With r2SCAN ΔSCF on r2SCAN+rVV10 geometries, we obtain for a surface Hf atom (bonded to 6 O and H; 1.2 Å below the adsorbate-free surface's top heavy atom) beside reacted B2H6 (split into BH2 (on Hf and O) and BH4 (on Hf)) on pristine monoclinic HfO2(001) (adsorption density 0.95 nm⁻²) (remark: its lab check passed, but had no case like this; the surface is metastable, as it has a lower form; other products may be lower; less sure for a transition metal in a compound) a hafnium 4f7/2 core-electron binding energy shift (ΔCEBE) from the same level in the substrate of 0.23 eV, an initial-state part of BE(Hf 4f7/2) − BE(substrate Hf 4f7/2) of 0.11 eV and a final-state term of ΔE_B(Hf 4f7/2) relative to the substrate peak of 0.12 eV.